DFT results

r²SCAN predicts that a zinc substitutional on platinum (Zn_{Pt}) in PtSi2 (Fm-3m) (1-in-16 replacement) has a substitution energy of 3.74 eV. PBEsol gives a bismuth substitutional on sulfur (Bi_{S}) in CuSrSF (P4/nmm) (1-in-8 replacement) a substitution energy of 3.09 eV. MACE-MPA-0 (machine-learned potential) predicts that a zinc substitutional on cobalt (Zn_{Co}) in CsCl-type cobalt monosilicide (1-in-16 replacement) has a substitution energy of 3.01 eV. HSE06 gives Zn substituting for Al in β-Al2TiO5 (Cmcm) (1 in 12) (remark: doubtful: it includes the strain energy of another functional's geometry) a substitution energy of 6.82 eV. r2SCAN+D3(BJ)-ATM+SOC predicts that a palladium substitutional on zirconium (Pd_{Zr}) (4-fold site) in Zr3GeO8 (I-42m) (1-in-12 replacement) (remark: doubtful: it includes the strain energy of another functional's geometry) has a substitution energy of 11.30 eV. r²SCAN gives a copper substitutional on palladium (Cu_{Pd}) (site 1 of 4) in ZnAu2Pd9 (P4/mmm) (1-in-18 replacement) a substitution energy of -0.14 eV. r²SCAN gives Ge substituting for Sn (site 5 of 5) in Zr4NbNi5Sn5 (R3m) (1 in 15) a substitution energy of -0.15 eV. optB86b-vdW gives a copper substitutional on nickel (Cu_{Ni}) (site 2 of 2) in Ni2WTiSi2 (P2_1/m) (1-in-8 replacement) (remark: doubtful: it includes the strain energy of another functional's geometry) a substitution energy of 0.98 eV. PET-OMat-S (machine-learned potential) predicts that a tantalum substitutional on hafnium (Ta_{Hf}) (next to 4 C and 2 N) in NbHf2CN2 (I4mm) (1-in-10 replacement) has a substitution energy of 0.85 eV. optB88-vdW gives a gold substitutional on cobalt (Au_{Co}) in NiCoTaSi3 (R3m) (1-in-4 replacement) (remark: doubtful: it includes the strain energy of another functional's geometry) a substitution energy of 2.86 eV. PBEsol predicts that a cadmium substitutional on aluminum (Cd_{Al}) in AlMoW2 (P4_2/mmc) (1-in-8 replacement) has a substitution energy of 2.23 eV. r²SCAN gives a titanium substitutional on nickel (Ti_{Ni}) in A15 NiV3 (1-in-8 replacement) a substitution energy of 1.00 eV. r2SCAN+rVV10 predicts that a germanium substitutional on gallium (Ge_{Ga}) (site 2 of 8) in ordered GaSe0.625S0.375 (P3m1) (1-in-24 replacement) (remark: doubtful: it includes the strain energy of another functional's geometry) has a substitution energy of 2.06 eV. vdW-DF2 predicts that S substituting for P in Pd5ZnP (P4/mmm) (1 in 4) (remark: doubtful: it includes the strain energy of another functional's geometry) has a substitution energy of 0.68 eV. r2SCAN-L predicts that a substitutional Zn impurity at the B site (site 2 of 2) in B4O7Sr (#31) (site fraction 1/16) (remark: doubtful: it includes the strain energy of another functional's geometry) has a substitution energy of 5.48 eV. OFR2 predicts that a germanium substitutional on tantalum (Ge_{Ta}) in alpha-tantalum hemicarbide (P-3m1) (1-in-18 replacement) (remark: doubtful: it includes the strain energy of another functional's geometry) has a substitution energy of 3.34 eV. PBEsol gives a germanium substitutional on tantalum (Ge_{Ta}) in TaBa3NaO6 (R-3c) (1-in-4 replacement) a substitution energy of 6.45 eV. PET-OMat-S (machine-learned potential) predicts that a calcium substitutional on scandium (Ca_{Sc}) (9-fold site) in Sc4N2Te3 (Pnma) (1-in-16 replacement) has a substitution energy of 0.90 eV. PBEsol predicts that Sn substituting for Al in Y3Ni6Al2 (Im-3m) (1 in 8) has a substitution energy of 0.31 eV. r²SCAN gives an aluminum substitutional on zinc (Al_{Zn}) in ZnPd5Nb (P4/mmm) (1-in-4 replacement) a substitution energy of -1.20 eV. PBEsol predicts that an iridium substitutional on silver (Ir_{Ag}) in AgAlO2 (silver aluminate) (Pna2_1) (1-in-8 replacement) has a substitution energy of 2.71 eV. PET-OMat-S (machine-learned potential) predicts that a phosphorus substitutional on antimony (P_{Sb}) in pyrochlore calcium pyroantimonate (1-in-8 replacement) has a substitution energy of -0.13 eV. optPBE-vdW predicts that As substituting for Se (next to 1 Bi and 5 Sb) in Bi2Sb4Se3Te6 (P1) (1 in 6) (remark: doubtful: it includes the strain energy of another functional's geometry) has a substitution energy of 1.19 eV. r²SCAN predicts that a silicon substitutional on oxygen (Si_{O}) in IrO2 (iridium oxide) (Pa-3) (1-in-32 replacement) (remark: doubtful) has a substitution energy of 2.45 eV. PBEsol gives a calcium substitutional on niobium (Ca_{Nb}) in AlNb2C MAX phase (P6_3/mmc) (1-in-16 replacement) a substitution energy of 2.21 eV. r²SCAN gives an yttrium substitutional on potassium (Y_{K}) in TaHfK2O6 (Fm-3m) (1-in-8 replacement) a substitution energy of -7.81 eV. MS1 gives In substituting for Si (6-fold site) in HfGe2Si3N8 (C2/m) (1 in 6) (remark: doubtful: it includes the strain energy of another functional's geometry) a substitution energy of 4.46 eV. PET-MAD-S 1.6 (machine-learned potential) gives a bismuth substitutional on tin (Bi_{Sn}) in Sn2Au (C2/c) (1-in-16 replacement) a substitution energy of -0.05 eV. TM gives a lead substitutional on aluminum (Pb_{Al}) in Al2B5N7 (C2) (1-in-6 replacement) (remark: doubtful: it includes the strain energy of another functional's geometry) a substitution energy of 9.73 eV. r²SCAN gives a tin substitutional on antimony (Sn_{Sb}) in Ga4GeSb2Te (I-42m) (1-in-10 replacement) (remark: doubtful) a substitution energy of 0.83 eV. r2SCAN+SOC predicts that Tl substituting for Ga (5-fold site) in Ba2CuGa3Al4 (C222) (1 in 9) (remark: doubtful: it includes the strain energy of another functional's geometry) has a substitution energy of 0.44 eV. PBEsol predicts that a calcium substitutional on barium (Ca_{Ba}) (12-fold site) in tI32-BaGe3 (1-in-8 replacement) (remark: doubtful) has a substitution energy of 0.46 eV.